| Crystal | System | Theory | Remark | Binding energy offset of the titanium 2p3/2 photoemission peak from the substrate's own peak [eV] |
|---|---|---|---|---|
| clean TiN(100) slab | surface Ti atom (bonded to 5 N, and to C of the adsorbate; level with the adsorbate-free surface's top heavy atom; one of 2 alike) beside intact adsorbed hexafluorobutadiene, areal coverage of 0.86 per square nanometer | PBEsol ΔSCF on r2SCAN+rVV10 geometries | its lab check passed, but had no case like this; partly dissociated, with a bond stretched by over 18%; at best metastable, as a reacted form is lower | 0.10 |